First-principles data

- paramontroseite VO2 in Pnma, Cr substituting for V, 1 in 8: HSE06 energy of substitution 1.23 eV